Computed values

Formula  Symmetry  System  Functional  Remark  Result
NbAg4  No. 87  -  r2SCAN  -  atomic volume 17.3 A^3/atom
NbCo5  No. 216  under 6 GPa  PBEsol  -  minimum optical phonon frequency ω_min at the Γ point (imaginary modes negative) 75.30 cm-1
Sc2SnN3  No. 71  -  r2SCAN+SOC  -  density of states N(E) averaged over approximately EF ± 0.2 eV 0.216 states/eV per atom
D022 TaNi3  -  (001)-plane biaxial strain: -3.6%, cell clamped out of plane  r2SCAN+SOC  -  computed Eg 0.00 eV
Ba2MgCd3Ge4  No. 21  ε_biax = +0.5% in the (001) plane  PBEsol+D3(BJ)  doubtful  density of states N(E) averaged over approximately EF ± 0.2 eV 0.371 states/eV per atom
LaNb2Ru3  P4/mmm  -  PBEsol  -  atomic volume 17.5 A^3/atom
Zr2SSeTe2  No. 156  -  r2SCAN+rVV10  -  density of states N(E) averaged over approximately EF ± 0.2 eV 0.117 states/eV per atom
V2In2N  No. 166  -  r2SCAN  -  minimum optical phonon frequency ω_min at the Γ point (imaginary modes negative) 55.33 cm-1
KGaSi  No. 194  -  BEEF-vdW  -  minimum optical phonon frequency ω_min at the Γ point (imaginary modes negative) 28.31 cm-1
rock-salt InP  -  -1.5% uniaxial deformation along [111]  r2SCAN  -  minimum optical phonon frequency ω_min at the Γ point (imaginary modes negative) 160.0 cm-1
YInSe2  No. 160  -  SevenNet-l3i5 (machine-learned potential)  -  ΔEf -1.27 eV per atom
Zr2Fe2Al  No. 71  -3% uniaxial deformation along [100]  EAM (force field)  without LO-TO splitting  highest Γ-point phonon frequency 373 cm-1
BeZn3S4  No. 215  -  PET-OMat-S (machine-learned potential)  -  polycrystalline longitudinal sound velocity 5.839 km s⁻¹; transverse acoustic velocity vT in polycrystalline form 3.255 km s⁻¹; Debye temperature from elastic constants 406.9 K
BSiAsN4  No. 146  -  HSE06  doubtful: two programs disagree under PBEsol  computed Eg 5.42 eV
half-Heusler NbIrSn  -  -  HSE06  -  computed Eg 1.33 eV
ZrTa2Nb2  No. 12  -  HSE06  -  atomic volume 18.9 A^3/atom